When the neutral Si vacancy (site 5 of 6) in ordered Sn0.5Si1.5GeC (space group Pm) (32-site supercell, all Δμ = 0 relative to the elemental phases) is calculated with LDA (remark: doubtful: it includes the strain energy of another functional's geometry), the energy of formation is 2.78 eV.